Calculated properties

FeNbTe in F-43m
functional: DFT-r2SCAN
calculated band gap: 0.00 eV

SrLaGaTcO6 in No. 215
functional: DFT-HSE06
calculated band gap: 2.71 eV

Ca2OCl2 in No. 166
functional: DFT-HSE06
calculated band gap: 5.77 eV

BeAl2O4 in Pnma
functional: DFT-HSE06
calculated band gap: 8.40 eV
experimental value: band gap = 9.0 eV (approximate value)

K2MgH4 in No. 139
functional: DFT-HSE06
calculated band gap: 4.51 eV

Ni2ZnB2 in Cmmm
functional: DFT-HSE06
calculated band gap: 0.00 eV

MgB4O7 in Iba2
functional: DFT-HSE06
calculated band gap: 7.28 eV

InTaO in No. 129
functional: DFT-r2SCAN
calculated band gap: 0.00 eV